Calculated properties

Compound  Space group  Theory  Magnetic moment per atom [μB/atom]
orthorhombic Ti12CoGa3  Pmm2, No. 25  r²SCAN  0.00
Ra2AmB6O12  R-3  r²SCAN  0.33